[r2SCAN+rVV10 shifted to the HSE06 gap] BaFTe (C2/m): refractive index at long wavelengths = 2.18, electronic permittivity = 4.77, refractive index at 589 nm = 2.31, birefringence at long wavelengths = 0.302, birefringence at 589 nm = 0.353, onset of direct absorption at 1 per μm = 2.56 eV